First-principles data

hybrid DFT (HSE06) predicts that Ga4Ca2Sr in Immm has an average volume per atom of 27 Å^3/atom.